Computed values

compound; case; theory; remark; mean effective coordination number (ECoN) of In; average In bond length [Å]; mean QTAIM charge of In [e]; average change in the vectors between bonded atoms far from any dopant [Å]
(0001)-cut slab of B4 (wurtzite, P63mc) AlN with 7 cationic layers and vacuum on both sides; 2×2 cell, with 3 × (OH⁻ added on the positive face and H⁺ added on the negative face), doped with 1 In for Al per 33 Å² cell, dopants in the middle layers; r2SCAN+rVV10; not checked against measurements; 4.0; 2.076; 1.52; 0.01